Simulation summary

Task: estimate the SevenNet-0 (machine-learned potential) result for FePt4PdAs (No. 123).
Answer: bulk modulus K 182 GPa

Q: What does r²SCAN give for TiMnIrPt (No. 47) (remark: doubtful)?
A: The bulk modulus K is 214 GPa.

Task: estimate the MEAM (force field) result for MnNi5 (Cmmm).
Answer: bulk modulus K 181 GPa

Q: What does MACE-MPA-0 (machine-learned potential) give for RuNi8 (No. 139)?
A: The bulk modulus K is 215 GPa.

Task: estimate the SevenNet-0+D3(BJ) (machine-learned potential) result for Cs2BaZn2Se4 (No. 12).
Answer: bulk modulus K 20 GPa

Task: estimate the SevenNet-0 (machine-learned potential) result for Ba4ZrAgO8 (No. 65).
Answer: bulk modulus K 87 GPa

Task: estimate the MACE-MPA-0 (machine-learned potential) result for CoPd3Sn4 (No. 164).
Answer: bulk modulus K 97 GPa

Task: estimate the GGA-PBEsol result for PbTaNO2 (No. 123) (lattice fixed to that of BaTaNO2).
Answer: bulk modulus K 187 GPa

Q: What does r²SCAN give for Cu6SbSn (No. 187)?
A: The bulk modulus K is 115 GPa.

Task: estimate the HSE result for Mg2ZrCu4Ge (P4/mmm).
Answer: bulk modulus K 87 GPa

Q: What does GGA-PBEsol give for Ti3HfC3 (Cmcm)?
A: The bulk modulus K is 213 GPa.

Q: What does GGA-PBEsol give for Mg2CoZn3 (R-3m)?
A: The bulk modulus K is 96 GPa.

Task: estimate the GAM result for CdZn7 (No. 225).
Answer: bulk modulus K 56 GPa

Q: What does PET-OMat-S (machine-learned potential) give for Hf2Ir2Co2InZn (No. 115)?
A: The bulk modulus K is 163 GPa.

Q: What does MACE-MPA-0 (machine-learned potential) give for Ti2MoNi (No. 123) (lattice fixed to that of Ti2MoPd)?
A: The bulk modulus K is 112 GPa.

Q: What does MACE-MPA-0 (machine-learned potential) give for Ba2TaPbO6 (P4/mmm)?
A: The bulk modulus K is 114 GPa.